r²SCAN-D4/SMD//B3LYP-D4 predicts that the oxidative reaction of H2O2 with the Si–H bond of the silicon model cluster Si(SiH3)3–H in aqueous medium (concerted (one-step) oxidation with 1 M etchant and no further explicit water molecules) (remark: this method missed its lab check; the change with temperature is unreliable; a closed shell was kept, though an open one is lower; B3LYP-D4 and ωB97M-V disagree, so the saddle may be misplaced) has a log10 of the Eyring rate constant per bond (s⁻¹) at 80 °C and 1 M etchant of -2.8.
LC-ωPBE-D3(BJ)/SMD//B3LYP-D4 predicts that breaking of the Ge–O bond of cluster Ge(GeH3)2(OH)–OGeH3 (model of the native oxide on germanium) by HF2⁻ ions in water (with 3 extra explicit water molecules and 1 M etchant, via an associative route) (remark: this method missed its lab check; the change with temperature is unreliable) has a log10 of the Eyring rate constant per bond (s⁻¹) at 80 °C and 1 M etchant of 4.7.
PBE0-D3(BJ)/SMD//B3LYP-D4 predicts that aqueous acid attack by H3O⁺ on cluster-modeled ZrO2 (Zr(OH)3-OZr(OH)3) with hydrolytic Zr-O bond rupture (microsolvated with 1 extra H2O, 1 mol·L⁻¹ etchant, hydrolysis mechanism) (remark: this method missed its lab check; the change with temperature is unreliable; a structure keeps a stray imaginary mode; the metal has fewer neighbors than in many solids, so may react far more easily than its film; the metal may hold too few waters; with so few waters the barrier may be far off; ωB97M-V's barriers on metals are below measured ones; forms with a further bridge, which can be much lower, were left out) has a log10 of the Eyring rate constant per bond (s⁻¹) at 80 °C and 1 M etchant of 5.7 and a log10 of the Eyring rate constant per bond (s⁻¹) at 160 °C and 1 M etchant of 6.9.
ωB97M-V/C-PCM//B3LYP-D4 gives the aqueous cleavage of the Si-N bond of Si(OH)3-NH2 (a cluster model of silicon nitride) by H3PO4 with H3O⁺ (3 further explicit waters, etchant at 1 mol/L, its parts already together, associative path) (remark: this method missed its lab check; the change with temperature is unreliable; ωB97M-V's Si-N barriers are far below those from measured etch rates) a base-10 logarithm of the per-bond Eyring rate in s⁻¹ at 80 °C and a pre-associated etchant concentration of 1 mol L⁻¹ of 8.9 and a base-10 logarithm of the per-bond Eyring rate in s⁻¹ at 160 °C and a pre-associated etchant concentration of 1 mol L⁻¹ of 9.4.
LC-ωPBE-D3(BJ)/SMD//B3LYP-D4 predicts that Si-Ge bond breaking by OH⁻(aq) in SiGe modeled as a SiH2(GeH3)-GeH3 cluster (with 6 extra explicit water molecules and 1 M etchant, via an associative route) (remark: this method missed its lab check; the change with temperature is unreliable; ωB97M-V's barriers for Ge and SiGe are far above those from measured etch rates) has a log10 of the Eyring rate constant per bond (s⁻¹) at 80 °C and 1 M etchant of 1.1.
LC-ωPBE-D3(BJ)/SMD//B3LYP-D4 gives aqueous HF2⁻ cleavage of the Sn-O bond in Sn(OH)3-OIn(OH)2(H2O), a cluster model of an oxide of In, Ga, Zn or Sn (e.g. IGZO, ITO) (3 added explicit waters, c(etchant) = 1 mol/L, via initial addition of the new group to the metal) (remark: this method missed its lab check; the change with temperature is unreliable; the metal has fewer neighbors than in many solids, so may react far more easily than its film; the metal may hold too few waters; ωB97M-V's barriers on metals are below measured ones; forms with a further bridge, which can be much lower, were left out) a log10 of the Eyring rate constant per bond (s⁻¹) at 80 °C and 1 M etchant of 2.4.
PBE0-D3(BJ)/SMD//B3LYP-D4 predicts that Zr-O bond breaking by H3PO4(aq) in ZrO2 modeled as a Zr(OH)3-OZr(OH)3 cluster (2 added explicit waters, c(etchant) = 1 mol/L, via initial addition of the new group to the metal) (remark: this method missed its lab check; the change with temperature is unreliable; another path, with a much lower barrier, may be taken instead; the metal has fewer neighbors than in many solids, so may react far more easily than its film; the metal may hold too few waters; ωB97M-V's barriers on metals are below measured ones; forms with a further bridge, which can be much lower, were left out) has a log10 of the Eyring rate constant per bond (s⁻¹) at 80 °C and 1 M etchant of 6.5 and a log10 of the Eyring rate constant per bond (s⁻¹) at 160 °C and 1 M etchant of 7.7.
r²SCAN-D4/SMD//B3LYP-D4 predicts that the aqueous cleavage of the Ge-N bond of GeF3-NHGe(OH)3 (a cluster model of the oxidised surface of a nitride of Ge) by acid hydrolysis with H3O⁺ (3 further explicit waters, etchant at 1 mol/L, associative path) (remark: this method missed its lab check; the change with temperature is unreliable; probably too high, as the hydronium must stay beside the bond) has a log10 of the Eyring rate constant per bond (s⁻¹) at 80 °C and 1 M etchant of 4.4 and a log10 of the Eyring rate constant per bond (s⁻¹) at 160 °C and 1 M etchant of 5.9.
LC-ωPBE-D3(BJ)/SMD//B3LYP-D4 predicts that the aqueous cleavage of the Sn-O bond of Sn(OH)F2-OSn(OH)3 (a cluster model of SnO2) by H2O2 (keeping its O-O bond) (3 further explicit waters, etchant at 1 mol/L, a path on which the metal first binds the new group) (remark: this method missed its lab check; the change with temperature is unreliable; rough, as its top isn't a saddle; the metal has fewer neighbors than in many solids, so may react far more easily than its film; the metal may hold too few waters; ωB97M-V's barriers on metals are below measured ones; forms with a further bridge, which can be much lower, were left out) has a log10 of the Eyring rate constant per bond (s⁻¹) at 80 °C and 1 M etchant of 4.0.
LC-ωPBE-D3(BJ)/SMD//B3LYP-D4 predicts that the reaction of Si(OH)3–NHSi(CH3)3 (model compound for SiCN) with HF and the H3O⁺ ion that cleaves the Si–N linkage in water (3 more waters included explicitly, 1 mol dm⁻³ etchant with its components already associated, proceeds associatively) (remark: this method missed its lab check; the change with temperature is unreliable; ωB97M-V's Si-N barriers are far below those from measured etch rates) has a base-10 logarithm of the per-bond Eyring rate in s⁻¹ at 80 °C and a pre-associated etchant concentration of 1 mol L⁻¹ of 6.9.
PBE0-D3(BJ)/SMD//B3LYP-D4 gives aqueous-phase Si-N cleavage by HF + HCl in Si(NHSiH3)(NH2)2-NH2 (SiN cluster model) (3 more waters included explicitly, 1 mol dm⁻³ etchant with its components already associated, proceeds associatively) (remark: this method missed its lab check; the change with temperature is unreliable; ωB97M-V's Si-N barriers are far below those from measured etch rates) a base-10 logarithm of the per-bond Eyring rate in s⁻¹ at 80 °C and a pre-associated etchant concentration of 1 mol L⁻¹ of 8.1.
r²SCAN-D4/SMD//B3LYP-D4 gives Ge–Ge bond oxidation in GeH2(GeH3)-GeH3 (a germanium cluster model) by H2O2 in aqueous solution (1 extra explicit H2O, 1 M etchant, one-step oxidation) (remark: this method missed its lab check; the change with temperature is unreliable; another saddle is lower in this method; ωB97M-V's barriers for Ge and SiGe are far above those from measured etch rates) a log10 of the Eyring rate constant per bond (s⁻¹) at 80 °C and 1 M etchant of -11.3.
PBE0-D3(BJ)/SMD//B3LYP-D4 gives In-O bond breaking in In(OH)2(H2O)-OGa(OH)2(H2O) by aqueous HCl, as a cluster model of an oxide of In, Ga, Zn or Sn (IGZO, ITO and the like) (3 more waters included explicitly, 1 mol dm⁻³ etchant with its components already associated, metal first takes up the new ligand) (remark: this method missed its lab check; the change with temperature is unreliable; the metal has fewer neighbors than in many solids, so may react far more easily than its film; the metal may hold too few waters; ωB97M-V's barriers on metals are below measured ones; forms with a further bridge, which can be much lower, were left out) a base-10 logarithm of the per-bond Eyring rate in s⁻¹ at 80 °C and a pre-associated etchant concentration of 1 mol L⁻¹ of 8.2.
LC-ωPBE-D3(BJ)/SMD//B3LYP-D4 gives water attack on cluster-modeled ZnTe (Zn(OH)(H2O)2-TeH) with Zn-Te bond rupture in aqueous solution (extra explicit H2O: 3, medium: pure water, reaction: hydrolysis) (remark: this method missed its lab check; the change with temperature is unreliable; the vibrations don't confirm a saddle; the metal has fewer neighbors than in many solids, so may react far more easily than its film; the metal may hold too few waters; ωB97M-V's barriers on metals are below measured ones) a log10 k (Eyring, per bond, k in s⁻¹, 80 °C, pure water) of 4.8 and a log10 k (Eyring, per bond, k in s⁻¹, 160 °C, pure water) of 4.4.
DLPNO-CCSD(T)/CBS//B3LYP-D4 plus ωB97M-V/SMD solvation gives the silicon nitride wet-etch step in which H2O cleaves the Si-N bond of the model cluster Si(NH2)3-NH2 in aqueous solution (1 extra explicit H2O, pure water, associative mechanism) (remark: this method missed its lab check; the change with temperature is unreliable; ωB97M-V's Si-N barriers are far below those from measured etch rates) a log10 k (Eyring, per bond, k in s⁻¹, 80 °C, pure water) of -2.9 and a log10 k (Eyring, per bond, k in s⁻¹, 160 °C, pure water) of -1.3.
r²SCAN-D4/SMD//B3LYP-D4 predicts that the TaO(OH)2-OTaO(OH)2 + H2C2O4 Ta-O bond-cleavage step in water, on a cluster model of Ta2O5 (3 added explicit waters, c(etchant) = 1 mol/L, via initial addition of the new group to the metal) (remark: this method missed its lab check; the change with temperature is unreliable; the metal has fewer neighbors than in many solids, so may react far more easily than its film; the metal may hold too few waters; ωB97M-V's barriers on metals are below measured ones; forms with a further bridge, which can be much lower, were left out) has a log10 of the Eyring rate constant per bond (s⁻¹) at 80 °C and 1 M etchant of 3.5.
PBE0-D3(BJ)/SMD//B3LYP-D4 predicts that the aqueous cleavage of the Sn-O bond of Sn(CH3)(OH)2-OSn(OH)2CH3 (a cluster model of a tin-oxo resist) by water (helped by NH3) (3 more waters included explicitly, 1 mol dm⁻³ etchant, proceeds by hydrolysis) (remark: this method missed its lab check; the change with temperature is unreliable; the metal has fewer neighbors than in many solids, so may react far more easily than its film; the metal may hold too few waters; ωB97M-V's barriers on metals are below measured ones; forms with a further bridge, which can be much lower, were left out) has a log10 of the Eyring rate constant per bond (s⁻¹) at 80 °C and 1 M etchant of 7.2.
r²SCAN-D4/SMD//B3LYP-D4 predicts that the aqueous cleavage of the Si-Sb bond of SiF3-SbH2 (a cluster model of antimony-doped silicon) by F⁻ (with 3 extra explicit water molecules and 1 M etchant, via an associative route) (remark: this method missed its lab check; the change with temperature is unreliable; rough, as its top isn't a saddle) has a log10 of the Eyring rate constant per bond (s⁻¹) at 80 °C and 1 M etchant of 6.6.
LC-ωPBE-D3(BJ)/SMD//B3LYP-D4 predicts that Si-H oxidation in Si(SiH3)F2-H by H2O2 with HCl in water (Si cluster model) (stepwise oxidation by 1 molar preassociated etchant with 3 added explicit waters) (remark: this method missed its lab check; the change with temperature is unreliable) has a base-10 logarithm of the per-bond Eyring rate in s⁻¹ at 80 °C and a pre-associated etchant concentration of 1 mol L⁻¹ of -6.4.
ωB97M-V/C-PCM//B3LYP-D4 predicts that HF2⁻ attack on Si(OH)3-OH in aqueous solution with Si–O bond cleavage (with 6 extra explicit water molecules and 1 M etchant, via an associative route) (remark: this method missed its lab check; the change with temperature is unreliable) has a log10 of the Eyring rate constant per bond (s⁻¹) at 80 °C and 1 M etchant of 3.2.
r²SCAN-D4/SMD//B3LYP-D4 gives the aqueous cleavage of the Si-Ge bond of SiH2(GeH3)-GeH3 (a cluster model of SiGe) by F⁻ with NH4⁺ (3 further explicit waters, etchant at 1 mol/L, its parts already together, associative path) (remark: this method missed its lab check; the change with temperature is unreliable; ωB97M-V's barriers for Ge and SiGe are far above those from measured etch rates) a base-10 logarithm of the per-bond Eyring rate in s⁻¹ at 80 °C and a pre-associated etchant concentration of 1 mol L⁻¹ of -1.0.
r²SCAN-D4/SMD//B3LYP-D4 predicts that Si–H bond cleavage in the silicon cluster model Si(SiH3)2(OH)-H by OH⁻ in aqueous solution (with 3 extra explicit water molecules and 1 M etchant, via an associative route) (remark: this method missed its lab check; the change with temperature is unreliable; rough, as its top isn't a saddle) has a log10 of the Eyring rate constant per bond (s⁻¹) at 80 °C and 1 M etchant of 5.1.
PBE0-D3(BJ)/SMD//B3LYP-D4 predicts that aqueous-phase Si-N cleavage by HF + HCl in Si(NH2)(OH)2-N(SiH3)2 (SiN cluster model) (3 more waters included explicitly, 1 mol dm⁻³ etchant with its components already associated, proceeds associatively) (remark: this method missed its lab check; the change with temperature is unreliable; probably overstates the barrier, as another protonated group would leave first; ωB97M-V's Si-N barriers are far below those from measured etch rates) has a base-10 logarithm of the per-bond Eyring rate in s⁻¹ at 80 °C and a pre-associated etchant concentration of 1 mol L⁻¹ of 8.9.
r²SCAN-D4/SMD//B3LYP-D4 gives oxidation of the Si-Si bond of cluster-model silicon, SiH3-SiH3, by Cl2 in water (oxidation by a one-step mechanism, 1 mol dm⁻³ etchant, 3 explicit water molecules added) (remark: this method missed its lab check; the change with temperature is unreliable) a log10 of the Eyring rate constant per bond (s⁻¹) at 80 °C and 1 M etchant of 0.1.